DFT results

α-quartz SiO<sub>2</sub>, substitutional S on the O site paired with substitutional Hf on the Si site (S<sub>O</sub>–Hf<sub>Si</sub>), charge +1, spin 1/2, about C1 symmetry, nucleus: Si with 3 O at 1.60 Å and 1 S at 2.13 Å, 2.13 Å from the atom with the most spin
functional: PBEsol on HSE06 geometries
integrated spin magnetization in the atom's Voronoi volume: 0.009 electrons

a 2-atom Zn cluster on Ru(0001), with a quarter layer of O in hcp hollows (2×2), unreacted with the surface
functional: DFT (PBEsol)
remark: the same calculation in r2SCAN+rVV10 missed its lab check
energy of the heaped or upright form relative to the flat-lying form: 1.02 eV

tetragonal Al3 Ru2 (space group No. 139), gold impurity atoms dissolved, rich limits from the elemental reference phases or the onset of spontaneous vacancy formation, neglecting secondary compound phases
functional: PBEsol on r2SCAN geometries
remark: the same calculation in r2SCAN missed its lab check; this route is in doubt
Q (V_Ru mechanism, equilibrium, Ru-rich, from the most stable site): 5.57 eV
activation energy for Al-vacancy-mediated diffusion at equilibrium under Ru-rich conditions, referenced to the most stable site: 3.22 eV
activation energy for Ru-vacancy-mediated diffusion at equilibrium under Al-rich conditions, referenced to the most stable site: 3.89 eV
Q (V_Al mechanism, equilibrium, Al-rich, from the most stable site): 7.13 eV

As1 Ga1, Mn interstitial defect (Mn<sub>i</sub>), defect charge +2, spin magnetic moment 5 μ<sub>B</sub>
functional: r2SCAN meta-GGA
distance between Mn and its 4 nearest As neighbours: 2.52 Å
k<sub>stretch</sub>(Mn–As) for the 4 nearest As atoms: 4.3 eV/Å²
distance between Mn and its 6 nearest Ga neighbours: 2.94 Å
k<sub>stretch</sub>(Mn–Ga) for the 6 nearest Ga atoms: 1.4 eV/Å²

rock salt GaN with Be on 25% of the cation sites and Hf on 25% of the cation sites, stress-free, one quasi-random Ga24Be12Hf12N48 cell
functional: HSE06 on r2SCAN+rVV10 geometries
remark: not checked against measurements
E<sub>VBM</sub> − E<sub>VBM</sub>(wurtzite), aligned at the anions: -0.01 eV
conduction band minimum relative to that of the wurtzite phase, anion-aligned: -0.13 eV

hydroxylated α-Al2O3(0001), with 15.3 bridging OH per nm², band of the O-H stretch of hydrogen-bonded OH bonded to two Al (the higher in wavenumber of 2 such; one mode per cell) at the reacting site before the step O-H* + O-HfCl3* → (O)2HfCl2* + HCl (earlier: HfCl4 binds at O-H and loses Cl as HCl), 1.4 nm² cell
functional: r2SCAN+rVV10
remark: such values missed their lab check in r2SCAN+rVV10; rough for a hydrogen-bonded group
anharmonic wavenumber ν̃_anh (Morse approximation): 3498 1/cm

CuI(ads) → Cu(ads) + I(ads) on Al-terminated θ-CuAl<sub>2</sub>(001) with 6.8 co-adsorbed CH<sub>3</sub> per nm² present beforehand, surface cell area 1.46 nm²
functional: rev-vdW-DF2
remark: this method missed its lab check on clean surfaces' barriers; the surface itself rearranges; the layer rearranges into a higher form than its reference, and a lower one may exist; no saddle, as the path falls straight to the products
E<sub>a</sub> along the proposed path (from the adsorbed reactant): 0.15 eV
barrier along the proposed path, relative to the gas-phase reactant: -2.71 eV

Ge diffusion along the coincidence interface of Rh(111) with Ti-terminated TiN(111), matched at 16:13 surface cells, rotated by 13.9°, TiN strained by -0.4% and -0.4%
functional: RPBE
remark: the same calculation in r2SCAN missed its lab check; an idealized interface; metastable, as the host can rebuild around the defect
segregation energy relative to the most stable site in bulk Rh (negative = favourable): -0.10 eV

otherwise clean GaN(10-10), strained by −1.5% in its plane, reaction CH3* + H* → CH4(g) (recombinative desorption) at two bonded surface atoms (Ga-CH3 and N-H), 1.28 nm² cell
functional: r2SCAN+rVV10
change in activation barrier due to zero-point energy: -0.15 eV
difference in zero-point energy between the separated products and the reactant state (products minus reactant): -0.08 eV

hexagonal B2 Zr1 (space group No. 191), cadmium impurity atoms dissolved, rich limits from the elemental reference phases or the onset of spontaneous vacancy formation, neglecting secondary compound phases
functional: r2SCAN meta-GGA
remark: this method missed its lab check; may not be converged with the cell's size; this route is in doubt
Q (V_Zr mechanism, equilibrium, Zr-rich, from the most stable site): 11.16 eV
activation energy for Zr-vacancy-mediated diffusion at equilibrium under B-rich conditions, referenced to the most stable site: 7.10 eV

a single Sn adatom on Si(111), with one CH3 on each top Si atom, unreacted with the surface
functional: rev-vdW-DF2
remark: the same calculation in r2SCAN+rVV10 missed its lab check; the program warned about an electronic state
energy required to remove the adatom from the surface to vacuum as a free atom: 0.38 eV

InF3(01-12), reaction In* + 3 F* + 2 Hdmae(g) → In vacancy + InF(dmae)2(g) + 2 HF(g) (dmae = 2-dimethylaminoethoxide) at a top In atom (originally bonded to 6 F), 1.17 nm² cell
functional: ωB97M-V//r2SCAN+rVV10
remark: r2SCAN+rVV10 missed its lab check on which materials etch
energy change of the overall reaction per etched atom: 3.54 eV

Mo in place of one Si atom 2.3 Å below the Mo/Si-terminated tetragonal MoSi2(110) surface
functional: RPBE on rescaled rev-vdW-DF2 geometries
remark: the same calculation in rev-vdW-DF2 missed its lab check on pure metals
E<sub>sub</sub> (Mo replacing Si, solid Mo and Si as references): 2.18 eV
segregation energy relative to the equivalent site 4.5 Å below the surface (negative if this site is favored): -0.82 eV

O vacancy with added 2 F near the interface of SiO2 on Si0.75Ge0.25(001) strained to Si, at a depth of 5.6 Å in amorphous SiO<sub>2</sub> from interface 1
functional: r2SCAN meta-GGA
remark: one site in one model; its depth differs with its charge; not checked against measurements
binding energy (positive if bound) relative to 2 separate atoms of interstitial F 5.3 Å into the amorphous SiO2 (Fermi level at the VBM of Si0.75Ge0.25): 4.94 eV
binding energy (positive if bound) relative to 2 separate atoms of interstitial F 5.3 Å into the amorphous SiO2 (Fermi level at mid-gap of Si0.75Ge0.25): 4.37 eV
binding energy (positive if bound) relative to 2 separate atoms of interstitial F 5.3 Å into the amorphous SiO2 (Fermi level at the CBM of Si0.75Ge0.25): 3.80 eV

θ-TaN(0001), with a full layer of NH in the places of the next N, Cl atom (in Cl3Ta; bonded to Ta; accepting an H bond from N; Cl-Ta 2.51 Å) of the adsorbed product of the step N-TaCl4* + H → N-TaCl3* + HCl (earlier: TaCl5 binds at N-H and loses Cl as HCl), adsorbate coverage of 1.12 per nm²
functional: r2SCAN+rVV10
remark: an idealized termination; the program warned about the relaxation's electronic state; the product may have lower forms
H···A hydrogen-bond length (accepted from N): 2.28 Å
height h above the top non-H atom of the adsorbate-free slab: 2.8 Å

3-layer stack of α-In2Se3-type In2S3 (fourfold side down) in AbBcA BcCaB CaAbC stacking, stacking notation starts at the bottom, capitals mark anions
functional: rev-vdW-DF2 with spin-orbit coupling
remark: not checked against measurements; rough, as the gap is nearly or fully closed
fraction of the CBM state localized on layer 2 from the bottom: 0.00 %
fraction of the CBM state localized on layer 3 from the bottom: 99 %